a bilayer of H-MoSTe (S-Mo-Te from the bottom) on H-MoSTe (Te-Mo-S from the bottom) in AbA BcB stacking (sites lettered from the bottom, anions in capitals) was studied in HSE06 on r2SCAN+rVV10 geometries (remark: not checked against measurements), where its splitting of the top two valence bands at K equals 75 meV and its mean electrostatic potential at the upper layer's atoms minus the lower's equals -74.2 mV.